MgHg2Zn2Se5 (R3m), on the lattice of CdHg2Zn2Se5 by PET-OMat-S (machine-learned potential) => stiffness matrix element C44 15.61 GPa, VRH Poisson's ratio 0.316, polycrystalline longitudinal sound velocity 3.392 km s⁻¹, S-wave velocity of the polycrystalline material 1.759 km s⁻¹, Debye temperature from elastic wave velocities 193.8 K
ordered Cd<sub>0.25</sub>Hg<sub>0.75</sub>Te (I-42m) by DFT-r2SCAN => stiffness matrix element C44 19.88 GPa, VRH Poisson's ratio 0.347, polycrystalline longitudinal sound velocity 2.850 km s⁻¹, S-wave velocity of the polycrystalline material 1.381 km s⁻¹, Debye temperature from elastic wave velocities 140.6 K
CaRuC (P4/nmm) by PET-OMat-S (machine-learned potential) => stiffness matrix element C44 11.37 GPa, VRH Poisson's ratio 0.264
BaSnCl<sub>4</sub> (P4/mmm) by PET-MAD-S 1.6 (machine-learned potential) => stiffness matrix element C44 5.76 GPa, VRH Poisson's ratio 0.367, polycrystalline longitudinal sound velocity 3.804 km s⁻¹, S-wave velocity of the polycrystalline material 1.744 km s⁻¹, Debye temperature from elastic wave velocities 188.3 K
Ta<sub>7</sub>Li<sub>6</sub> (R-3m) by PET-OMAD-S (machine-learned potential) => stiffness matrix element C44 28.89 GPa, VRH Poisson's ratio 0.364, polycrystalline longitudinal sound velocity 3.534 km s⁻¹, S-wave velocity of the polycrystalline material 1.633 km s⁻¹, Debye temperature from elastic wave velocities 220.0 K
Cd<sub>3</sub>HgZnS<sub>5</sub> (R3m) by SevenNet-0 (machine-learned potential) => stiffness matrix element C44 12.81 GPa, VRH Poisson's ratio 0.371, polycrystalline longitudinal sound velocity 3.861 km s⁻¹, S-wave velocity of the polycrystalline material 1.747 km s⁻¹, Debye temperature from elastic wave velocities 200.1 K
NaMnAsO<sub>4</sub> (I-4) by DFT-PBEsol => stiffness matrix element C44 20.99 GPa, largest local spin magnetic moment μ<sub>spin</sub> 4.325 Bohr magnetons, VRH Poisson's ratio 0.319
Sr<sub>6</sub>CTeCl<sub>6</sub> (P4/mmm) by DFT-r2SCAN => stiffness matrix element C44 13.01 GPa, VRH Poisson's ratio 0.249, polycrystalline longitudinal sound velocity 4.276 km s⁻¹, S-wave velocity of the polycrystalline material 2.471 km s⁻¹, Debye temperature from elastic wave velocities 258.5 K
Cu3Au-type Sc<sub>3</sub>In by DFT (LDA) => stiffness matrix element C44 47.13 GPa, VRH Poisson's ratio 0.271, polycrystalline longitudinal sound velocity 5.047 km s⁻¹, S-wave velocity of the polycrystalline material 2.828 km s⁻¹, Debye temperature from elastic wave velocities 338.8 K [experiment: Sc3In (P63/mmc): Debye temperature = 343 K (from elastic constants, sound velocity)]
ZrV<sub>2</sub>SiC<sub>4</sub> (P3m1) by MACE-MPA-0 (machine-learned potential) => stiffness matrix element C44 50.81 GPa, VRH Poisson's ratio 0.320, polycrystalline longitudinal sound velocity 6.983 km s⁻¹, S-wave velocity of the polycrystalline material 3.592 km s⁻¹, Debye temperature from elastic wave velocities 520.2 K
Ti5Ni3 (P4/mmm) by MEAM (force field) => stiffness matrix element C44 80.56 GPa, VRH Poisson's ratio 0.307, polycrystalline longitudinal sound velocity 5.854 km s⁻¹, S-wave velocity of the polycrystalline material 3.090 km s⁻¹, Debye temperature from elastic wave velocities 424.9 K
Pd<sub>4</sub>Ag<sub>2</sub>AlZn (P4/mmm) by PET-MAD-S 1.6 (machine-learned potential) => stiffness matrix element C44 69.49 GPa, VRH Poisson's ratio 0.328, polycrystalline longitudinal sound velocity 4.293 km s⁻¹, S-wave velocity of the polycrystalline material 2.170 km s⁻¹, Debye temperature from elastic wave velocities 293.1 K